First-principles data

oxygen vacancy containing a single hydrogen atom, amorphous InGaZnO4, 270 K/ps cooling, +1 charge state, H–Ga bond length 1.60 Å, shortest H···O distance 2.54 Å
functional: r2SCAN meta-GGA
remark: a learned potential made the glass; this method's wavenumbers just missed their lab check
ω_max of H (harmonic): 1745 cm-1
net charge on H by Bader partitioning: -0.45 e

one H atom captured in an O vacancy in a-InGaZnO_x (In:Ga:Zn = 5:1:6), -1 charge state, H–In bond length 1.79 Å, shortest H···O distance 2.47 Å
functional: r2SCAN meta-GGA
remark: a learned potential made the glass; this method's wavenumbers just missed their lab check
ω_max of H (harmonic): 1503 cm-1
net charge on H by Bader partitioning: -0.42 e

interstitial H in amorphous In-Ga-Zn-O with an In:Ga:Zn atomic ratio of 1:1:2, charge: -1, H–Zn bond: 1.73 Å, H–In bond: 1.97 Å, nearest O to H: 2.64 Å
functional: r2SCAN meta-GGA
remark: a learned potential made the glass; this method's wavenumbers just missed their lab check
ω_max of H (harmonic): 1369 cm-1
net charge on H by Bader partitioning: -0.46 e